DFT results

| formula | symmetry | case | functional | volume per atom [Å^3/atom] |
|---|---|---|---|---|
| ordered Sc₀.₇₅In₀.₂₅N | C2/c, monoclinic | - | DFT-PBE | 11.9 |
| TiZr₅N₆ | C2/m, monoclinic | - | MACE-MPA-0 (machine-learned potential) | 11.9 |
| LuF3 | P-3c1 | +3.6% uniaxial strain along [0001] | DFT-PBEsol | 10.7 |
| Al₃Ga₂N₄As | R3m, rhombohedral | - | PET-OMAD-S (machine-learned potential) | 12.7 |